First-principles data

| compound | functional | remark | result |
|---|---|---|---|
| Ru migration along the fcc Rh Σ11 (113)[1-10] symmetric tilt GB | PBEsol | the same calculation in r2SCAN missed its lab check | activation energy including any defect formation (along [1-10]) 2.83 eV |
| N diffusion along the Σ7 (321)[-111] symmetric tilt grain boundary in bcc Mo | PBEsol | the same calculation in r2SCAN missed its lab check | activation energy including any defect formation (along [-111]) 0.44 eV; activation energy including any defect formation (along [1-45]) 2.25 eV; activation energy in the easiest direction minus the bulk's -0.35 eV; activation energy in the easiest direction minus the bulk's, plus the segregation energy -2.07 eV |
| Hf migration along the fcc Ir Σ11 (113)[1-10] symmetric tilt GB | PBEsol | the same calculation in r2SCAN missed its lab check | activation energy including any defect formation (along [1-10]) 3.13 eV; activation energy including any defect formation (along [33-2]) 4.15 eV; activation energy in the easiest direction minus the bulk's -1.40 eV; activation energy in the easiest direction minus the bulk's, plus the segregation energy -1.74 eV |
| Zr diffusion along the Σ7 (21-30)[0001] symmetric tilt grain boundary in hcp Ru | PBEsol | the same calculation in r2SCAN missed its lab check | activation energy including any defect formation (along [0001]) 4.12 eV; activation energy including any defect formation (along [4-510]) 5.30 eV |